Simulation summary

crystal & space group & theory & result \\
\hline
C26H32N4O8Zn & P-1 & r²SCAN+rVV10 & average QTAIM charge of N -1.15 e; average QTAIM charge of H 0.13 e; average QTAIM charge of Zn 1.28 e; average QTAIM charge of C 0.36 e; average QTAIM charge of O -1.26 e \\
Zr2TiPd4P4 & Pm & DFT (r2SCAN) & average QTAIM charge of Zr 1.73 e; average QTAIM charge of Ti 1.52 e; average QTAIM charge of Pd -0.37 e; average QTAIM charge of P -0.87 e \\
Sc8Co2Ru & C2/m & DFT (r2SCAN) & average QTAIM charge of Sc 1.22 e; average QTAIM charge of Co -3.05 e; average QTAIM charge of Ru -3.64 e \\
Zr2Pd2Cu2InAl & P-4m2 & DFT (r2SCAN) & average QTAIM charge of Zr 1.59 e; average QTAIM charge of Pd -1.50 e; average QTAIM charge of Cu -0.67 e; average QTAIM charge of In 0.03 e; average QTAIM charge of Al 1.14 e \\
NH4KI2 & I4_1/amd & DFT (r2SCAN) & average QTAIM charge of K 0.84 e; average QTAIM charge of N -1.14 e; average QTAIM charge of H 0.48 e; average QTAIM charge of I -0.81 e \\
TiCuGaGe & P4/nmm & DFT (r2SCAN) & average QTAIM charge of Ti 1.31 e; average QTAIM charge of Cu -0.22 e; average QTAIM charge of Ga -0.33 e; average QTAIM charge of Ge -0.76 e \\
SrBi2ScO6 & R3 & DFT (r2SCAN) & average QTAIM charge of Sr 1.61 e; average QTAIM charge of Bi 2.02 e; average QTAIM charge of Sc 2.09 e; average QTAIM charge of O -1.29 e \\
LaRhAs2 & R-3m & DFT (r2SCAN) & average QTAIM charge of La 1.54 e; average QTAIM charge of Rh -0.21 e; average QTAIM charge of As -0.66 e \\
BaCeAuTeSe2 & Cmcm & r²SCAN+rVV10 & average QTAIM charge of Ba 1.45 e; average QTAIM charge of Ce 1.76 e; average QTAIM charge of Au -0.34 e; average QTAIM charge of Te -0.77 e; average QTAIM charge of Se -1.05 e \\
Sr2CuAu3Zn4 & P-4m2 & DFT (r2SCAN) & average QTAIM charge of Sr 1.45 e; average QTAIM charge of Cu -0.33 e; average QTAIM charge of Au -1.11 e; average QTAIM charge of Zn 0.19 e \\
HfNi6Ge4 & P-6m2 & DFT (r2SCAN) & average QTAIM charge of Hf 1.71 e; average QTAIM charge of Ni -0.18 e; average QTAIM charge of Ge -0.15 e \\
Mn4Co3 & R-3 & DFT (r2SCAN) & average QTAIM charge of Mn 0.37 e; average QTAIM charge of Co -0.49 e \\